Computed values

crystal  theory  bond dissociation enthalpy (BDE) at 298 K [kJ mol⁻¹]  reaction entropy ΔSr (298 K, 1 bar) [J/(mol K)]
gas-phase reaction SnH3I → SnH2I + H  PBE0-D3(BJ)  292.4  125